First-principles data

a collision-limit estimate on CCSD(T)//PBE0-D3(BJ) predicts that the gas-phase reaction Zn(MeCp)2 → Zn(MeCp) + MeCp (remark: not checked against measurements) has a log10 of the upper-bound first-order rate constant (s⁻¹) in the high-pressure limit at 200 °C of -8.8, a log10 of the upper-bound first-order rate constant (s⁻¹) in the high-pressure limit at 300 °C of -3.7 and a log10 of the upper-bound first-order rate constant (s⁻¹) in the high-pressure limit at 400 °C of -0.2. a collision-limit estimate on ωB97M-V//PBE0-D3(BJ) gives the gas-phase reaction [Sn(OiPr)2]2 → 2 Sn(OiPr)2 (remark: not checked against measurements) a log10 of the upper-bound first-order rate constant (s⁻¹) in the high-pressure limit at 200 °C of 1.9, a log10 of the upper-bound first-order rate constant (s⁻¹) in the high-pressure limit at 300 °C of 5.3 and a log10 of the upper-bound first-order rate constant (s⁻¹) in the high-pressure limit at 400 °C of 7.6. a collision-limit estimate on ωB97M-V//PBE0-D3(BJ) predicts that the gas-phase reaction SiH3(NMe2) → SiH2(NMe2) + H (remark: not checked against measurements) has a log10 of the upper-bound first-order rate constant (s⁻¹) in the high-pressure limit at 200 °C of -24.6, a log10 of the upper-bound first-order rate constant (s⁻¹) in the high-pressure limit at 300 °C of -17.4 and a log10 of the upper-bound first-order rate constant (s⁻¹) in the high-pressure limit at 400 °C of -12.3. a collision-limit estimate on ωB97M-V//PBE0-D3(BJ) gives the gas-phase reaction Ga(guan)3 → Ga(guan)2 + guan (guan: N,N'-diisopropyl-2-dimethylamidoguanidinato) (remark: not checked against measurements) a log10 of the upper-bound first-order rate constant (s⁻¹) in the high-pressure limit at 200 °C of -15.1, a log10 of the upper-bound first-order rate constant (s⁻¹) in the high-pressure limit at 300 °C of -8.5 and a log10 of the upper-bound first-order rate constant (s⁻¹) in the high-pressure limit at 400 °C of -3.9. a collision-limit estimate on PBE0-D3(BJ) predicts that the gas-phase reaction Hf(NEtMe)(OMe)3 → Hf(NEtMe)(OMe)2 + OMe (remark: not checked against measurements) has a log10 of the upper-bound first-order rate constant (s⁻¹) in the high-pressure limit at 200 °C of -32.4, a log10 of the upper-bound first-order rate constant (s⁻¹) in the high-pressure limit at 300 °C of -23.4 and a log10 of the upper-bound first-order rate constant (s⁻¹) in the high-pressure limit at 400 °C of -17.1. a collision-limit estimate on r2SCAN-D4//PBE0-D3(BJ) predicts that the gas-phase reaction Te(CF3)2 → Te(CF3) + CF3 (remark: not checked against measurements; spin-orbit coupling is treated only roughly) has a log10 of the upper-bound first-order rate constant (s⁻¹) in the high-pressure limit at 200 °C of -2.5, a log10 of the upper-bound first-order rate constant (s⁻¹) in the high-pressure limit at 300 °C of 1.3 and a log10 of the upper-bound first-order rate constant (s⁻¹) in the high-pressure limit at 400 °C of 4.0. a collision-limit estimate on CCSD(T)//PBE0-D3(BJ) gives the gas-phase reaction Zn(SiH3)Cl → Zn(SiH3) + Cl (remark: not checked against measurements) a log10 of the upper-bound first-order rate constant (s⁻¹) in the high-pressure limit at 200 °C of -32.9, a log10 of the upper-bound first-order rate constant (s⁻¹) in the high-pressure limit at 300 °C of -24.2 and a log10 of the upper-bound first-order rate constant (s⁻¹) in the high-pressure limit at 400 °C of -18.0. a collision-limit estimate on CCSD(T)//PBE0-D3(BJ) gives the gas-phase reaction Hf(CF3)Cl3 → Hf(CF3)Cl2 + Cl (remark: not checked against measurements; a species has a lower, rearranged form) a log10 of the upper-bound first-order rate constant (s⁻¹) in the high-pressure limit at 200 °C of -39.1, a log10 of the upper-bound first-order rate constant (s⁻¹) in the high-pressure limit at 300 °C of -29.2 and a log10 of the upper-bound first-order rate constant (s⁻¹) in the high-pressure limit at 400 °C of -22.1.